Relaxed structures from a DFT study of C on Si's site near the interface of Al2O3 on 4H-SiC(0001)

They can include metastable forms and reference structures, such as a clean host or a free molecule. Learned potentials proposed many of the starting structures, and made any amorphous part.

A periodic cell (Al50C76H4O81Si74, charge +1, net moment 1 μB), relaxed in r2SCAN:
285
Lattice="11.0974 0 0 -0.4268 11.0892 0 0.2194 0.2714 24.2736" pbc="T T T"
C 8.161 0.801 0.114
C 10.309 3.086 0.221
C 7.295 3.751 0.202
C 4.262 4.447 0.167
C 6.462 6.661 0.216
C 0.416 8.215 0.195
C 5.562 9.634 0.174
C 0.041 0.101 0.268
C 5.157 1.527 0.306
C 3.406 7.529 0.28
C 8.656 8.918 0.257
C 2.565 10.491 0.271
C 2.197 2.347 0.361
C 1.271 5.242 0.371
C 9.441 5.984 0.423
Si 6.468 0.271 0.796
Si 8.59 2.526 0.785
Si 5.593 3.279 0.837
Si 4.723 6.194 0.766
Si 6.87 8.402 0.787
Si 8.983 10.684 0.85
Si 0.446 1.849 0.882
Si 7.711 5.453 0.896
Si 1.684 7.024 0.87
Si 3.908 9.218 0.907
Si 0.859 9.897 0.879
Si 3.478 1.083 0.978
Si 2.628 4.063 0.999
Si 9.897 7.703 0.984
Si 10.686 4.744 1.054
C 6.45 0.313 2.716
C 8.583 2.537 2.718
C 5.582 3.285 2.743
C 4.715 6.241 2.704
C 6.886 8.452 2.707
C 9.01 10.684 2.746
C 3.454 1.075 2.821
C 0.476 1.818 2.776
C 2.599 4.039 2.844
C 7.712 5.485 2.784
C 1.729 6.983 2.775
C 9.864 7.721 2.838
C 3.869 9.22 2.776
C 0.895 9.941 2.769
C 10.698 4.755 2.883
Si 1.742 0.573 3.422
Si 9.852 1.319 3.391
Si 6.877 2.046 3.358
Si 3.898 2.803 3.438
Si 8.977 4.249 3.433
Si 6.001 5.009 3.389
Si 3.029 5.774 3.418
Si 8.142 7.217 3.404
Si 5.168 7.963 3.361
Si 2.169 8.707 3.416
Si 10.283 9.455 3.42
Si 7.302 10.177 3.367
Si 4.327 10.927 3.41
Si 0.893 3.526 3.463
Si 0.04 6.492 3.464
C 1.746 0.577 5.311
C 9.853 1.325 5.29
C 6.867 2.058 5.261
C 3.885 2.797 5.321
C 0.894 3.532 5.336
C 8.987 4.27 5.319
C 6.001 5.017 5.288
C 3.025 5.766 5.308
C 0.038 6.494 5.338
C 8.14 7.233 5.295
C 5.157 7.972 5.27
C 2.17 8.71 5.308
C 10.284 9.462 5.308
C 7.298 10.186 5.262
C 4.309 10.929 5.292
Si 6.446 0.335 5.887
Si 3.457 1.068 5.942
Si 0.463 1.806 5.942
Si 8.562 2.547 5.928
Si 5.597 3.29 5.929
Si 2.603 4.037 5.944
Si 7.708 5.512 5.929
Si 4.73 6.253 5.927
Si 9.848 7.735 5.933
Si 6.861 8.471 5.908
Si 3.878 9.207 5.929
Si 0.894 9.944 5.947
Si 8.996 10.692 5.92
Si 10.7 4.765 5.953
Si 1.744 6.988 5.954
C 6.441 0.338 7.749
C 3.464 1.07 7.83
C 0.47 1.804 7.819
C 8.559 2.551 7.816
C 5.604 3.29 7.82
C 2.606 4.038 7.821
C 10.701 4.765 7.834
C 7.714 5.528 7.813
C 4.731 6.253 7.813
C 1.742 6.983 7.835
C 9.848 7.739 7.809
C 6.857 8.482 7.792
C 3.875 9.214 7.827
C 0.898 9.938 7.835
C 8.992 10.697 7.807
Si 8.107 0.824 8.435
Si 5.191 1.548 8.447
Si 10.27 3.027 8.446
Si 4.319 4.519 8.45
Si 6.432 6.766 8.444
Si 8.562 8.972 8.432
Si 5.591 9.738 8.423
Si 2.185 2.312 8.45
Si 7.303 3.815 8.467
Si 1.315 5.255 8.473
Si 9.42 6.021 8.454
Si 3.45 7.485 8.46
Si 0.456 8.213 8.467
Si 2.593 10.45 8.5
Si 10.707 11.168 8.453
C 7.948 0.783 10.334
C 5.319 1.443 10.338
C 2.215 2.312 10.327
C 10.247 2.99 10.325
C 4.342 4.487 10.342
C 9.426 6.038 10.326
C 6.421 6.816 10.332
C 3.453 7.497 10.347
C 8.557 8.978 10.318
C 5.625 9.898 10.316
C 10.686 11.153 10.338
C 7.324 3.859 10.381
C 1.309 5.237 10.377
C 0.451 8.197 10.358
C 2.581 10.461 10.435
C 6.43 0.328 10.841
Si 0.493 1.792 10.906
Si 8.512 2.516 10.923
Si 5.662 3.246 10.935
Si 6.846 8.554 10.918
Si 8.933 10.707 10.921
Si 3.53 1.112 11.027
Si 2.623 4.029 10.961
Si 10.652 4.747 10.954
Si 7.734 5.63 11.028
Si 4.741 6.251 10.95
Si 1.735 6.965 10.978
Si 9.829 7.75 10.972
Si 3.91 9.245 10.956
Si 0.865 9.902 11.016
O 6.422 0.289 12.268
H 0.538 1.755 12.38
H 4.732 6.232 12.439
O 10.486 4.698 12.536
O 3.55 1.459 12.598
O 8.476 2.46 12.588
O 5.694 3.237 12.595
O 2.788 4.097 12.628
O 7.791 5.941 12.628
O 1.771 6.906 12.63
O 9.638 7.932 12.621
O 6.787 8.592 12.619
O 4.102 9.169 12.571
O 9.037 10.748 12.552
O 0.78 9.632 12.654
Al 5.584 9.893 13.168
Al 4.097 2.894 13.52
Al 8.042 7.494 13.568
Al 9.453 4.003 13.75
Al 10.124 9.401 13.731
Al 9.592 1.005 13.776
Al 6.936 2.408 13.78
Al 1.78 8.333 13.815
Al 2.565 5.337 13.98
O 10.406 2.55 14.173
O 10.512 11.065 14.422
O 7.962 1.001 14.592
O 5.274 2.013 14.637
O 7.804 3.792 14.585
O 8.565 8.988 14.616
O 2.546 9.837 14.577
O 3.961 4.357 14.739
O 2.796 6.977 14.761
O 0.259 8.497 14.827
Al 1.164 11.014 14.829
O 2.089 1.614 14.988
O 1.28 4.483 15.004
O 5.421 10.145 14.953
Al 0.767 2.734 15.138
O 9.803 5.194 15.086
O 7.644 6.83 15.237
Al 7.982 5.145 15.737
Al 3.845 9.52 15.828
Al 6.715 11.15 15.802
Al 0.167 5.457 16.015
Al 4.716 1.422 16.171
Al 8.136 8.387 16.248
Al 4.471 4.381 16.422
Al 2.871 7.116 16.518
O 0.617 10.576 16.579
O 10.967 2.318 16.675
O 6.26 4.356 16.745
O 1.016 6.812 16.749
O 4.576 7.938 16.725
Al 0.373 8.546 16.667
O 3.559 11.034 16.787
O 6.372 1.325 16.878
O 2.352 8.808 16.869
O 7.406 10.022 16.95
O 4.065 2.767 17.14
O 9.683 8.406 17.171
O 8.885 5.043 17.339
O 3.29 5.498 17.292
Al 0.289 0.841 17.531
O 0.342 4.638 17.649
Al 6.847 2.901 17.669
O 7.288 7.429 17.712
Al 2.045 10.42 17.722
Al 10.031 3.523 17.763
O 8.527 2.558 18.048
Al 5.615 7.754 18.155
O 1.927 1.051 18.274
Al 1.861 5.185 18.395
Al 8.649 6.47 18.363
Al 3.279 2.132 18.587
O 0.561 9.008 18.613
O 9.723 11.193 18.579
Al 7.101 10.284 18.709
O 5.531 9.442 18.881
Al 9.897 9.056 18.991
O 2.359 3.551 19.206
O 10.588 2.636 19.288
O 6.167 3.434 19.338
O 2.714 9.981 19.271
O 4.602 1.165 19.45
Al 9.163 1.431 19.392
O 9.814 7.225 19.442
O 5.345 6.44 19.483
O 7.363 0.791 19.563
O 8.186 9.292 19.631
O 1.698 6.434 19.682
Al 4.308 10.446 19.66
O 8.119 5.508 19.774
Al 1.787 8.428 19.795
Al 6.463 5.096 19.918
Al 0.987 2.863 20.122
Al 5.927 2.022 20.431
O 3.37 8.136 20.608
Al 9.419 6.28 20.93
O 1.516 1.365 21.007
Al 4.422 6.884 21.012
O 10.203 9.67 20.977
O 9.611 1.123 21.203
O 0.679 4.196 21.204
Al 1.507 5.827 21.419
Al 8.501 9.178 21.42
O 4.497 10.331 21.429
Al 11.161 0.248 21.467
O 1.366 9.125 21.495
O 4.417 2.553 21.585
O 3.421 5.479 21.596
O 11.022 6.848 21.744
O 8.276 7.39 21.736
O 7.198 2.332 21.786
O 6.422 5.133 21.77
O 5.707 7.87 21.842
O 9.24 4.691 22.021
Al 3.017 9.336 22.03
O 7.249 10.35 21.974
Al 2.976 1.45 22.104
Al 8.249 0.934 22.369
Al 7.645 3.953 22.503
Al -0.016 8.54 22.492
Al 5.732 9.59 22.48
Al 3.946 4.072 22.596
Al 6.86 6.775 22.557
Al 10.836 4.22 22.735
O 2.748 10.973 23.035
O 0.402 0.393 23.13
O 3.509 8.072 23.139
O 9.352 9.17 23.127
O 2.601 2.827 23.166
O 1.228 5.27 23.228
H 5.349 1.791 23.485
H 9.713 6.306 23.609

A periodic cell (Al50C76H4O81Si74, charge -1, net moment 1 μB), relaxed in r2SCAN:
285
Lattice="11.0974 0 0 -0.4268 11.0892 0 0.2194 0.2714 24.2736" pbc="T T T"
C 8.175 0.801 0.135
C 10.337 3.12 0.242
C 7.313 3.75 0.234
C 4.282 4.464 0.162
C 6.483 6.676 0.187
C 0.463 8.241 0.151
C 5.597 9.631 0.234
C 0.035 0.145 0.302
C 5.176 1.529 0.309
C 3.471 7.562 0.305
C 8.681 8.928 0.278
C 2.218 2.358 0.35
C 1.304 5.278 0.395
C 9.466 6.003 0.43
C 2.637 10.424 0.533
Si 6.486 0.275 0.809
Si 8.616 2.531 0.795
Si 5.601 3.283 0.837
Si 4.752 6.21 0.756
Si 6.9 8.415 0.803
Si 0.884 9.939 0.849
Si 0.466 1.878 0.892
Si 7.732 5.467 0.885
Si 1.727 7.057 0.851
Si 8.999 10.702 0.884
Si 3.488 1.073 0.951
Si 2.644 4.075 0.994
Si 9.93 7.726 0.971
Si 3.958 9.22 1
Si 10.713 4.771 1.067
C 6.466 0.324 2.739
C 8.606 2.545 2.735
C 4.742 6.25 2.711
C 6.912 8.452 2.733
C 3.473 1.096 2.828
C 0.496 1.837 2.794
C 5.599 3.294 2.752
C 2.621 4.054 2.849
C 7.733 5.497 2.785
C 1.762 7.01 2.771
C 9.896 7.734 2.838
C 0.895 9.956 2.78
C 9.014 10.688 2.781
C 10.723 4.774 2.898
C 3.914 9.22 2.86
Si 1.76 0.588 3.421
Si 9.872 1.328 3.402
Si 6.893 2.057 3.364
Si 3.912 2.816 3.441
Si 8.998 4.262 3.433
Si 6.02 5.019 3.388
Si 3.051 5.791 3.412
Si 8.171 7.227 3.407
Si 5.198 7.964 3.393
Si 2.185 8.731 3.425
Si 10.297 9.469 3.43
Si 7.312 10.185 3.385
Si 4.341 10.947 3.429
Si 0.914 3.542 3.469
Si 0.071 6.512 3.463
C 1.764 0.587 5.322
C 9.871 1.334 5.307
C 6.885 2.068 5.275
C 3.902 2.81 5.334
C 0.913 3.543 5.349
C 9.006 4.279 5.328
C 6.021 5.025 5.298
C 3.044 5.779 5.313
C 0.061 6.506 5.346
C 8.165 7.24 5.307
C 5.182 7.974 5.302
C 2.183 8.723 5.326
C 10.299 9.47 5.326
C 7.31 10.193 5.286
C 4.325 10.945 5.316
Si 6.462 0.345 5.9
Si 0.482 1.814 5.948
Si 8.58 2.556 5.934
Si 5.615 3.298 5.934
Si 2.622 4.049 5.947
Si 7.728 5.52 5.934
Si 4.751 6.257 5.936
Si 9.869 7.742 5.941
Si 6.884 8.475 5.923
Si 3.897 9.216 5.936
Si 9.011 10.699 5.93
Si 3.474 1.08 5.95
Si 10.72 4.776 5.955
Si 1.764 7 5.959
Si 0.91 9.955 5.955
C 6.456 0.347 7.766
C 3.476 1.08 7.843
C 0.483 1.813 7.831
C 8.573 2.56 7.828
C 5.618 3.298 7.832
C 2.62 4.047 7.83
C 10.714 4.775 7.843
C 7.728 5.535 7.825
C 4.746 6.258 7.827
C 1.757 6.992 7.847
C 9.864 7.747 7.824
C 6.874 8.489 7.811
C 3.891 9.222 7.841
C 0.91 9.948 7.849
C 9.007 10.705 7.824
Si 8.123 0.831 8.445
Si 8.579 8.978 8.444
Si 5.607 9.744 8.433
Si 5.205 1.554 8.455
Si 2.199 2.319 8.455
Si 10.285 3.035 8.451
Si 7.318 3.821 8.475
Si 4.333 4.525 8.457
Si 1.329 5.262 8.478
Si 9.435 6.027 8.463
Si 6.447 6.771 8.453
Si 3.466 7.491 8.467
Si 0.471 8.221 8.476
Si 2.608 10.456 8.506
Si 10.721 11.175 8.464
C 7.96 0.788 10.348
C 5.329 1.448 10.35
C 2.225 2.318 10.334
C 10.258 2.997 10.334
C 9.436 6.044 10.341
C 6.433 6.823 10.345
C 8.57 8.984 10.334
C 5.638 9.904 10.33
C 7.335 3.865 10.396
C 4.352 4.492 10.352
C 1.317 5.242 10.387
C 3.464 7.503 10.358
C 0.461 8.205 10.372
C 2.592 10.465 10.445
C 10.697 11.16 10.356
C 6.439 0.339 10.852
Si 0.502 1.801 10.914
Si 8.523 2.521 10.931
Si 5.67 3.251 10.942
Si 6.857 8.562 10.929
Si 8.943 10.713 10.934
Si 3.537 1.117 11.03
Si 2.631 4.035 10.963
Si 10.659 4.751 10.965
Si 7.743 5.637 11.04
Si 4.75 6.257 10.957
Si 1.744 6.971 10.981
Si 9.837 7.756 10.986
Si 3.921 9.253 10.963
Si 0.876 9.909 11.029
O 6.429 0.301 12.285
H 0.546 1.771 12.389
H 4.74 6.235 12.447
O 10.485 4.689 12.548
O 3.547 1.455 12.604
O 8.485 2.451 12.596
O 5.693 3.231 12.604
O 2.793 4.098 12.631
O 7.795 5.945 12.643
O 1.773 6.908 12.633
O 9.641 7.932 12.638
O 6.795 8.598 12.633
O 4.112 9.177 12.581
O 9.042 10.744 12.569
O 0.797 9.64 12.67
Al 5.593 9.899 13.182
Al 4.094 2.888 13.526
Al 8.036 7.492 13.597
Al 9.592 1 13.795
Al 6.927 2.383 13.783
Al 9.442 3.998 13.76
Al 1.795 8.329 13.821
Al 10.118 9.388 13.76
Al 2.567 5.332 13.985
O 10.4 2.546 14.197
O 10.512 11.055 14.444
O 7.959 0.992 14.603
O 5.254 1.999 14.643
O 7.787 3.782 14.571
O 8.565 8.964 14.648
O 2.56 9.821 14.598
O 3.947 4.338 14.747
O 2.806 6.971 14.756
O 0.272 8.482 14.831
Al 1.173 10.996 14.841
O 2.087 1.602 14.992
O 1.268 4.486 14.99
O 5.434 10.146 14.963
O 9.773 5.197 15.09
Al 0.77 2.734 15.153
O 7.598 6.825 15.26
Al 7.911 5.131 15.737
Al 6.72 11.144 15.829
Al 3.869 9.507 15.852
Al 0.15 5.472 15.986
Al 4.686 1.405 16.181
Al 8.093 8.38 16.302
Al 4.458 4.359 16.433
Al 2.916 7.118 16.515
O 0.637 10.548 16.584
O 11.003 2.336 16.698
O 6.242 4.31 16.701
O 1.046 6.794 16.736
O 4.598 7.949 16.683
Al 0.391 8.533 16.672
O 3.553 11.011 16.807
O 6.334 1.294 16.869
O 2.37 8.795 16.905
O 7.45 10.044 16.972
O 4.051 2.75 17.166
O 9.69 8.403 17.161
O 8.786 5.038 17.331
O 3.287 5.489 17.268
Al 0.313 0.832 17.504
Al 6.838 2.857 17.628
O 0.268 4.665 17.608
Al 9.954 3.546 17.726
O 7.214 7.488 17.788
Al 2.053 10.407 17.768
O 8.514 2.483 17.903
O 1.941 1.033 18.256
Al 1.81 5.21 18.326
Al 5.416 7.759 18.294
Al 8.531 6.434 18.397
Al 3.241 2.144 18.624
O 0.596 8.927 18.594
O 9.759 11.27 18.564
Al 7.157 10.274 18.747
O 5.575 9.522 18.899
Al 9.947 8.935 18.966
O 2.271 3.581 19.133
O 10.401 2.817 19.331
O 6.218 3.336 19.304
Al 9.156 1.442 19.375
O 5.525 6.199 19.425
O 9.756 7.176 19.428
O 2.646 10.001 19.379
O 4.566 1.134 19.506
O 3.75 7.806 19.476
O 7.371 0.799 19.555
O 1.617 6.396 19.636
Al 1.983 8.265 19.596
O 8.339 9.38 19.692
Al 4.278 10.403 19.717
O 8.198 5.369 19.795
Al 6.559 4.932 19.97
Al 0.833 3.069 20.07
Al 5.946 1.974 20.423
Al 4.433 6.807 20.722
O 1.31 1.62 20.919
Al 9.377 6.225 20.943
O 10.467 9.64 21.114
O 9.566 1.007 21.152
O 0.654 4.351 21.205
Al 1.465 6.003 21.428
O 1.762 8.357 21.446
Al 11.219 0.329 21.513
O 4.363 2.669 21.5
Al 8.556 9.178 21.485
O 4.415 10.144 21.466
O 3.397 5.596 21.567
O 8.216 7.375 21.686
O 5.612 7.731 21.729
O 7.18 2.264 21.812
O 6.457 5.029 21.795
O 10.889 6.805 21.774
Al 2.837 1.618 21.904
O 7.181 10.243 22.012
O 9.225 4.651 22.07
Al 2.862 9.541 22.231
O 2.11 11.07 22.313
Al 8.248 0.839 22.381
Al 0.05 8.467 22.437
Al 6.81 6.718 22.507
Al 7.663 3.877 22.554
Al 3.922 4.155 22.571
Al 5.616 9.411 22.555
Al 10.859 4.289 22.759
O 2.596 2.881 23.15
O 9.361 9.118 23.146
O 11.142 0.582 23.185
O 1.251 5.351 23.238
O 3.747 8.373 23.212
H 5.36 1.792 23.487
H 9.736 6.322 23.617

A periodic cell (Al50C76H4O81Si74, charge -2), relaxed in r2SCAN:
285
Lattice="11.0974 0 0 -0.4268 11.0892 0 0.2194 0.2714 24.2736" pbc="T T T"
C 8.152 0.801 0.11
C 10.304 3.089 0.219
C 7.289 3.751 0.197
C 4.257 4.444 0.162
C 6.457 6.66 0.211
C 0.411 8.219 0.19
C 5.555 9.632 0.174
C 0.032 0.1 0.276
C 5.149 1.525 0.305
C 3.402 7.525 0.286
C 8.646 8.919 0.26
C 2.562 10.487 0.276
C 2.19 2.344 0.363
C 1.269 5.246 0.374
C 9.435 5.988 0.422
Si 6.459 0.272 0.792
Si 8.582 2.528 0.78
Si 5.583 3.28 0.832
Si 4.713 6.197 0.759
Si 6.863 8.406 0.784
Si 8.975 10.691 0.846
Si 0.435 1.849 0.877
Si 7.704 5.456 0.89
Si 1.674 7.029 0.863
Si 3.895 9.219 0.902
Si 0.846 9.907 0.873
Si 3.465 1.082 0.974
Si 2.615 4.064 0.991
Si 10.681 4.751 1.049
Si 9.891 7.711 0.979
C 6.446 0.313 2.714
C 8.579 2.538 2.715
C 5.579 3.286 2.74
C 4.712 6.24 2.7
C 6.881 8.452 2.705
C 9.003 10.685 2.746
C 3.45 1.075 2.819
C 0.47 1.819 2.774
C 2.595 4.04 2.84
C 7.708 5.484 2.779
C 1.725 6.985 2.772
C 9.861 7.723 2.836
C 3.865 9.222 2.774
C 0.89 9.942 2.769
C 10.695 4.757 2.88
Si 1.735 0.574 3.421
Si 9.846 1.32 3.393
Si 6.871 2.049 3.357
Si 3.891 2.805 3.434
Si 8.973 4.251 3.432
Si 5.994 5.012 3.387
Si 3.023 5.777 3.412
Si 8.139 7.219 3.399
Si 5.161 7.965 3.356
Si 2.161 8.71 3.412
Si 10.277 9.459 3.419
Si 7.297 10.18 3.368
Si 4.322 10.929 3.409
Si 0.888 3.527 3.461
Si 0.038 6.495 3.464
C 1.743 0.578 5.31
C 9.85 1.327 5.292
C 6.865 2.062 5.258
C 3.882 2.799 5.316
C 0.891 3.531 5.335
C 8.984 4.27 5.318
C 5.997 5.019 5.287
C 3.024 5.767 5.302
C 0.038 6.495 5.339
C 8.14 7.232 5.286
C 5.157 7.974 5.265
C 2.165 8.712 5.303
C 10.279 9.465 5.308
C 7.296 10.19 5.262
C 4.311 10.932 5.29
Si 6.449 0.341 5.896
Si 3.458 1.068 5.941
Si 0.46 1.804 5.949
Si 8.558 2.547 5.939
Si 5.593 3.289 5.931
Si 2.602 4.038 5.941
Si 7.705 5.514 5.929
Si 4.729 6.257 5.929
Si 9.845 7.735 5.933
Si 6.866 8.47 5.904
Si 3.877 9.207 5.925
Si 0.891 9.945 5.949
Si 8.993 10.695 5.931
Si 10.698 4.764 5.956
Si 1.748 6.989 5.954
C 6.448 0.348 7.752
C 3.463 1.071 7.82
C 0.466 1.803 7.826
C 8.553 2.555 7.825
C 5.596 3.292 7.816
C 2.602 4.04 7.814
C 10.697 4.766 7.834
C 7.709 5.533 7.808
C 4.729 6.263 7.815
C 1.751 6.983 7.834
C 9.845 7.74 7.806
C 6.868 8.483 7.776
C 3.875 9.218 7.811
C 0.895 9.937 7.834
C 8.992 10.704 7.816
Si 2.188 2.309 8.448
Si 4.315 4.525 8.447
Si 6.435 6.777 8.446
Si 8.567 8.982 8.443
Si 5.6 9.738 8.405
Si 8.108 0.826 8.484
Si 5.192 1.541 8.467
Si 10.264 3.026 8.459
Si 7.292 3.82 8.468
Si 1.312 5.254 8.472
Si 9.416 6.019 8.454
Si 3.457 7.501 8.477
Si 0.458 8.204 8.457
Si 2.598 10.45 8.492
Si 10.706 11.163 8.475
C 2.22 2.314 10.317
C 10.241 2.99 10.335
C 4.327 4.501 10.334
C 9.417 6.035 10.324
C 6.423 6.835 10.332
C 0.458 8.173 10.334
C 8.571 8.999 10.323
C 5.646 9.887 10.256
C 7.948 0.783 10.404
C 5.311 1.426 10.362
C 7.296 3.871 10.366
C 1.303 5.236 10.372
C 3.465 7.527 10.383
C 2.593 10.462 10.409
C 10.704 11.143 10.369
C 6.419 0.262 10.892
Si 0.501 1.794 10.917
Si 5.633 3.24 10.922
Si 2.611 4.028 10.948
Si 6.845 8.592 10.927
Si 3.53 1.109 11.023
Si 8.489 2.54 10.953
Si 10.641 4.746 10.966
Si 7.716 5.643 11.028
Si 4.747 6.265 10.95
Si 1.748 6.958 10.98
Si 9.828 7.754 10.953
Si 3.974 9.312 10.971
Si 0.901 9.867 10.995
Si 8.944 10.731 10.997
H 0.596 1.789 12.377
H 4.744 6.231 12.439
O 10.471 4.702 12.547
O 3.542 1.428 12.607
O 8.398 2.689 12.592
O 5.598 3.262 12.581
O 2.736 4.085 12.62
O 7.752 5.987 12.623
O 1.818 6.843 12.641
O 9.666 7.918 12.6
O 6.848 8.741 12.599
O 0.883 9.468 12.597
O 4.257 9.494 12.55
O 9.071 10.778 12.63
Al 5.749 10.397 13.091
Al 3.972 2.914 13.549
Al 8.023 7.56 13.547
Al 9.421 3.898 13.715
Al 10.231 9.325 13.724
O 7.083 0.727 13.848
Al 6.804 2.493 13.751
Al 1.806 8.32 13.826
Al 2.538 5.405 13.938
Al 9.783 0.84 14.067
O 10.481 2.501 14.107
O -0.261 10.974 14.244
O 8.66 8.961 14.614
O 2.586 9.815 14.584
O 5.139 2.203 14.707
O 7.781 3.716 14.674
O 3.91 4.453 14.715
O 2.811 7.018 14.768
O 0.288 8.384 14.829
Al 1.358 11.088 14.845
O 2.171 1.719 14.975
O 1.267 4.539 14.983
O 5.416 10.117 14.982
Al 0.797 2.789 15.112
O 9.785 5.129 15.067
O 7.64 6.843 15.221
O 8.975 0.679 15.564
Al 6.92 11.183 15.631
Al 7.987 5.154 15.716
Al 3.939 9.52 15.8
Al 0.137 5.473 16.002
Al 4.788 1.396 16.181
Al 8.121 8.404 16.237
Al 4.461 4.359 16.384
Al 2.888 7.122 16.525
O 0.642 10.59 16.542
O 11.04 2.377 16.664
Al 0.392 8.536 16.658
O 6.45 1.349 16.797
O 6.242 4.391 16.751
O 1.026 6.796 16.776
O 4.572 7.914 16.752
O 3.547 11.038 16.787
O 2.349 8.805 16.889
O 7.262 9.896 16.932
O 4.091 2.753 17.153
O 9.686 8.415 17.162
O 8.89 5.052 17.323
O 3.286 5.488 17.286
Al 0.233 0.828 17.45
Al 6.865 2.91 17.607
Al 10.036 3.522 17.746
O 0.315 4.664 17.657
O 7.292 7.382 17.727
Al 2.043 10.425 17.715
O 8.526 2.597 18.082
Al 5.633 7.754 18.15
O 1.891 1.051 18.26
Al 1.847 5.206 18.365
Al 8.654 6.458 18.359
Al 3.255 2.123 18.555
O 0.547 9.018 18.611
Al 7.064 10.275 18.648
O 9.722 11.186 18.573
O 5.511 9.416 18.927
Al 9.875 9.078 18.955
O 2.349 3.554 19.186
O 10.585 2.63 19.279
O 6.173 3.431 19.318
O 2.693 9.994 19.284
O 4.586 1.158 19.447
Al 9.153 1.427 19.367
O 9.799 7.24 19.441
O 7.341 0.784 19.541
O 5.347 6.435 19.491
O 8.17 9.318 19.614
O 1.688 6.437 19.681
Al 4.293 10.441 19.665
O 8.132 5.492 19.776
Al 1.775 8.435 19.786
Al 6.468 5.087 19.896
Al 0.985 2.858 20.096
Al 5.939 2.012 20.387
O 3.356 8.134 20.609
Al 9.413 6.286 20.923
O 1.508 1.369 21.006
Al 4.415 6.883 20.999
O 10.191 9.677 20.982
O 9.592 1.123 21.189
O 0.676 4.189 21.197
Al 1.497 5.825 21.411
Al 8.488 9.185 21.398
O 4.485 10.328 21.435
Al 11.147 0.258 21.462
O 1.354 9.12 21.492
O 4.413 2.554 21.578
O 3.415 5.479 21.594
O 11.008 6.85 21.74
O 8.26 7.394 21.72
O 7.192 2.33 21.776
O 6.425 5.132 21.761
O 5.695 7.867 21.844
O 9.238 4.693 22.025
Al 3.002 9.337 22.032
O 7.237 10.35 21.973
Al 2.974 1.452 22.095
Al 8.24 0.934 22.363
Al 7.64 3.95 22.495
Al -0.032 8.549 22.488
Al 5.72 9.587 22.48
Al 3.939 4.067 22.59
Al 6.853 6.773 22.55
Al 10.837 4.217 22.731
O 2.736 10.978 23.028
O 0.374 0.387 23.124
O 3.502 8.078 23.139
O 9.335 9.16 23.123
O 2.597 2.824 23.162
O 1.22 5.271 23.22
H 5.34 1.79 23.485
H 9.712 6.308 23.608
